Simulation summary

compound	case	theory	remark	Gibbs energy of the sixth transition state relative to the separated reactants (H transfer, 25 °C) [kJ/mol]	Gibbs energy of the seventh transition state relative to the separated reactants (H transfer, 25 °C) [kJ/mol]	Gibbs energy of the ninth transition state relative to the separated reactants (Si-N breaks, 25 °C) [kJ/mol]
Si–N bond cleavage by F⁻ in the silicon nitride cluster model Si(NH2)2F-NHSiH3 in aqueous solution	6 additional explicit water molecules, 1 M etchant, associative mechanism	PBE0-D3(BJ)/SMD//B3LYP-D4	this method missed its lab check; in ωB97M-V/SMD it lies below a neighboring minimum, so is no barrier from that side	-0.5	23.3	36.8